DFT results

Within PBEsol + SOC + Landauer transport, S at the asymmetric 52.2° grain boundary (3 -4 0)/(2 -11 10) (Σ75) in fcc Ir (lowest arrangement found, 3.61 solute atoms per nm²) (remark: the same calculation in r2SCAN missed its lab check on pure metals' clean boundaries; the solute changed the boundary's structure) is found to have a specific resistance added to the clean boundary's of 0.108 fΩ m², a specific resistance of 0.719 fΩ m², a mean electron reflection probability (incident from the (3 -4 0) grain) of 58.5 %, a mean electron reflection probability (incident from the (2 -11 10) grain) of 57.9 % and a Landauer conductance per area of 0.8089 ×10¹⁵ S/m². Within r²SCAN+rVV10 on rescaled rev-vdW-DF2 geometries, one Nb-for-Si substitution 2.7 Å deep in IrSi(011) with Si termination (indices refer to a cell with b < a < c) (remark: the same calculation in rev-vdW-DF2 missed its lab check on pure metals; a whole plane shifted sideways, so it may depend on the slab's size) is found to have a substitution energy (Nb taken from solid Nb, Si returned to solid Si) of 0.77 eV. Within TASK, C-for-O substitution near the interface of a-SiO$_2$ capping a-InGaZnO$_4$ (model 2) (at a depth of 1.9 Å in amorphous InGaZnO$_4$ from interface 1) (remark: one site in one model; one charge is only metastable; the glass itself may hold the carrier; includes a wider rearrangement of the stack; an unsure charge correction; the same calculation in HSE06 missed its lab check) is found to have a transition level above valence band of amorphous InGaZnO4 (+6/+4) of 2.56 eV. Within r²SCAN with HSE06 band edges, Ru$_{Al}$ in ordered In$_{0.25}$Al$_{0.75}$P in P$\bar{4}$3m, no. 215 (alloy with ordered site occupancies, growth conditions best suited to forming the defect, μ_Ru − μ_Ru(elemental) = -0.72 eV, μ_Al − μ_Al(elemental) = -0.82 eV) (remark: not checked against measurements) is found to have a formation energy with Fermi level at valence band top (charge -3) of 9.78 eV and a formation energy with Fermi level in mid gap of 2.51 eV.